First-principles data

[r2SCAN molecular dynamics] hafnium dioxide (HfO2), lattice O atom given an initial recoil energy, 192-atom baddeleyite supercell (monoclinic, a < b < c, β = 99°) at 0 K, recoiling atom bonded to 4 Hf, launched along [1 0.58 -0.25] 31° away from a bonded-neighbour direction, passing the O atom 2.8 Å ahead at 1.0 Å, one trajectory, recoil energy 35.7 eV: distance of the struck atom from its site (at 2.71 fs) = 0.56 Å, distance of the struck atom from its site (at 3.8 fs) = 0.77 Å, distance of the struck atom from its site (at 5.49 fs) = 1.08 Å, distance of the struck atom from its site (at 8.7 fs) = 1.53 Å, distance of the struck atom from its site (at 12.39 fs) = 1.96 Å, distance of the struck atom from its site (at 18.52 fs) = 2.60 Å
[r2SCAN molecular dynamics] hexagonal aluminum nitride (AlN) (space group P6_3mc), lattice Al atom given an initial recoil energy, wurtzite, PKA bonded to 4 N, 192-atom supercell at 0 K, recoil along [-0.52 1 -0.48 0.13], 41° from the nearest bond direction, impact parameter 0.4 Å to the Al atom 3.1 Å ahead, single trajectory at 61.6 eV recoil energy: distance of the struck atom from its site (at 405.54 fs) = 3.92 Å, distance of the struck atom from its site (at 609.14 fs) = 3.95 Å
[r2SCAN molecular dynamics] molybdenum(IV) sulfide (MoS2), lattice Mo atom given an initial recoil energy, 2H polytype, 6-fold S-coordinated, 150-atom supercell at 0 K, r2SCAN+rVV10 lattice constants, recoil along [-0.32 1 -0.68 -0.47], 16° from the nearest bond direction, impact parameter 0.7 Å to the S atom 2.3 Å ahead, single trajectory at a 22.6 eV recoil: distance of the struck atom from its site (at 69.69 fs) = 2.58 Å, distance of the struck atom from its site (at 100.7 fs) = 3.18 Å, distance of the struck atom from its site (at 154.67 fs) = 3.85 Å, distance of the struck atom from its site (at 228.66 fs) = 3.85 Å, distance of the struck atom from its site (at 339.07 fs) = 3.01 Å, distance of the struck atom from its site (at 513.51 fs) = 1.79 Å